First-principles data

- MgAuF6 (C2/c, monoclinic): r2SCAN shifted to the HSE06 gap long-wavelength refractive index 1.78, high-frequency dielectric constant ε∞ 3.16, index of refraction n for 589 nm light 1.87, long-wavelength Δn 0.076, optical anisotropy Δn (589 nm) 0.147, energy at which direct absorption first reaches 1 per micrometre 2.55 eV
- Fr2LiLaBr6 (Fm-3m, cubic): r2SCAN+rVV10 shifted to the HSE06 gap long-wavelength refractive index 1.80, high-frequency dielectric constant ε∞ 3.25, index of refraction n for 589 nm light 1.84, constringence 33, energy at which direct absorption first reaches 1 per micrometre 5.42 eV, calculated absorption edge offset above Eg 0.08 eV
- K6Fe2O5 (Cm): r2SCAN+U shifted to the HSE06 gap long-wavelength refractive index 1.76, high-frequency dielectric constant ε∞ 3.10, index of refraction n for 589 nm light 1.83, long-wavelength Δn 0.042, optical anisotropy Δn (589 nm) 0.069, constringence 12
- K3Mg2PaSe6 (C2/m, monoclinic): r2SCAN+rVV10 shifted to the HSE06 gap long-wavelength refractive index 2.25, high-frequency dielectric constant ε∞ 5.06, index of refraction n for 589 nm light 2.39, long-wavelength Δn 0.114, optical anisotropy Δn (589 nm) 0.165, constringence 11
- Mn13Cr3O32 (C2/m): r2SCAN+U shifted to the HSE06 gap long-wavelength refractive index 2.42, high-frequency dielectric constant ε∞ 5.87, index of refraction n for 589 nm light 2.65, long-wavelength Δn 0.077, optical anisotropy Δn (589 nm) 0.213, energy at which direct absorption first reaches 1 per micrometre 2.33 eV
- C6H2Cl3I (P2_1/c, monoclinic): r2SCAN+rVV10 shifted to the HSE06 gap long-wavelength refractive index 1.90, high-frequency dielectric constant ε∞ 3.62, index of refraction n for 589 nm light 1.96, long-wavelength Δn 0.474, optical anisotropy Δn (589 nm) 0.538, constringence 20
- yttrium orthoferrite (C2/m, monoclinic): r2SCAN+U shifted to the HSE06 gap long-wavelength refractive index 2.05, high-frequency dielectric constant ε∞ 4.21, index of refraction n for 589 nm light 2.12, long-wavelength Δn 0.036, optical anisotropy Δn (589 nm) 0.051, constringence 20; vs observed: YFeO3 (Pnma): size of the birefringence = 0.034 (single crystal, n_a - n_b, light along c, wavelengths 1100-1800 nm; later compensator data somewhat smaller, polarization rotation spectrum)
- Ca5V3O13 (P6_3/m, hexagonal): r2SCAN shifted to the HSE06 gap long-wavelength refractive index 1.88, high-frequency dielectric constant ε∞ 3.52, index of refraction n for 589 nm light 1.92, long-wavelength Δn 0.022, optical anisotropy Δn (589 nm) 0.027, constringence 32